{"compound": "AlB3F2O6Sr", "space_group": "P21/c, no. 14", "method": "r²SCAN", "m_h* along b [mₑ]": 19, "hole mass 14° off the bc-plane normal [mₑ]": 30}
{"compound": "Li3Mn3NiO8", "space_group": "P-1, no. 2", "method": "r2SCAN+U", "hole effective mass at 20° from the normal to the ab plane [mₑ]": 0.80, "m_h* (7° from a) [mₑ]": 2.1, "m_h* at 11° from [01−1] [mₑ]": 4.8}
{"compound": "BaCuLaO4", "space_group": "I4mm, no. 107", "method": "r²SCAN", "m* of holes parallel to the (001) plane [mₑ]": 0.32}
{"compound": "KLi2Sc3S6", "space_group": "C2/m", "method": "r²SCAN", "m_h* at 23° from [101] [mₑ]": 0.52, "m_h* along b [mₑ]": 0.54, "m_h* at 20° from [10−1] [mₑ]": 4.4}
{"compound": "RbSiHSe3", "space_group": "C2/m", "method": "r2SCAN+rVV10", "m_h* along b [mₑ]": 0.77, "hole effective mass at 14° from the normal to the ab plane [mₑ]": 0.97, "m_h* (14° from a) [mₑ]": 1.8}
{"compound": "C10H12F6O6", "space_group": "P21/c, no. 14", "method": "r2SCAN+rVV10", "hole effective mass along a [mₑ]": 21}
{"compound": "Rb2Cu(SO4)2·6H2O", "space_group": "P21/c, no. 14", "method": "r²SCAN", "m_h* along b [mₑ]": 46}
{"compound": "Ag3As2Na3", "space_group": "R-3m, no. 166", "method": "r²SCAN", "m* of holes parallel to the (001) plane [mₑ]": 0.47, "m*_h,∥c [mₑ]": 1.2}
{"compound": "aluminum orthophosphate", "space_group": "P6222, no. 180", "method": "r²SCAN", "m* of holes parallel to the (001) plane [mₑ]": 7.7, "m*_h,∥c [mₑ]": 3.1}
{"compound": "Br6Ge2Sr", "space_group": "P21/c, no. 14", "method": "r2SCAN+rVV10", "m_h* (12° from a) [mₑ]": 0.92, "m_h* along b [mₑ]": 1.3, "hole effective mass at 12° from the normal to the ab plane [mₑ]": 1.4}
{"compound": "Cs3SbS4·H2O", "space_group": "P21/c, no. 14", "method": "r2SCAN+rVV10", "m_h* (4° from a) [mₑ]": 12, "m_h* along b [mₑ]": 14, "hole effective mass at 4° from the normal to the ab plane [mₑ]": 32}
{"compound": "Se2Te", "space_group": "P21/c, no. 14", "method": "r2SCAN+rVV10", "m_h* at 7° from [101] [mₑ]": 0.53, "m_h* along b [mₑ]": 0.75, "m_h* at 21° from [10−1] [mₑ]": 3.5}
{"compound": "monoclinic silver monoxide", "method": "r²SCAN", "m_h* along b [mₑ]": 1.0, "hole mass 29° off the bc-plane normal [mₑ]": 1.1, "effective mass of holes at 29° to the c-axis [mₑ]": 2.7}
{"compound": "LiMnFeF6", "space_group": "P321", "method": "r2SCAN+U", "m* of holes parallel to the (001) plane [mₑ]": 14, "m*_h,∥c [mₑ]": 6.7}
{"compound": "BrI2Pu", "space_group": "Immm, no. 71", "method": "r2SCAN+rVV10", "m_h* along b [mₑ]": 2.2, "hole effective mass along a [mₑ]": 8.0, "m*_h,∥c [mₑ]": 35}
{"compound": "In3K3O8Pt", "space_group": "R-3m, no. 166", "method": "r²SCAN", "m* of holes parallel to the (001) plane [mₑ]": 1.9, "m*_h,∥c [mₑ]": 9.1}
{"compound": "Rb2(N3)I", "space_group": "P4/mbm", "method": "r2SCAN+rVV10", "m* of holes parallel to the (001) plane [mₑ]": 1.9, "m*_h,∥c [mₑ]": 27}
{"compound": "C8H4FN3O3", "space_group": "P-1", "method": "r2SCAN+rVV10", "effective mass of holes at 11° to the b-axis [mₑ]": 1.3, "hole mass 15° off the bc-plane normal [mₑ]": 3.5, "effective mass of holes at 11° to the c-axis [mₑ]": 5.6}
{"compound": "Fr3AmSb2O6", "space_group": "P-3m1", "method": "r²SCAN", "m* of holes parallel to the (001) plane [mₑ]": 9.3}
{"compound": "FeNa2O4Sn", "space_group": "P2/m, no. 10", "method": "r2SCAN+U", "m_h* along b [mₑ]": 8.3, "m_h* (7° from a) [mₑ]": 17}
{"compound": "BaO2Pd", "space_group": "Cmcm, no. 63", "method": "r²SCAN", "m*_h,∥c [mₑ]": 0.37, "hole effective mass along a [mₑ]": 16}
{"compound": "Sr4Ta2O9", "space_group": "Pbcn", "method": "r²SCAN", "m_h* along b [mₑ]": 9.9, "hole effective mass along a [mₑ]": 13, "m*_h,∥c [mₑ]": 28}
{"compound": "AmBa2O6Zr", "space_group": "P4/mmm, no. 123", "method": "r²SCAN", "m* of holes parallel to the (001) plane [mₑ]": 0.70}
{"compound": "dibarium silicide", "space_group": "Pnma, no. 62", "method": "r²SCAN", "m_h* along b [mₑ]": 0.21, "hole effective mass along a [mₑ]": 1.1, "m*_h,∥c [mₑ]": 1.2}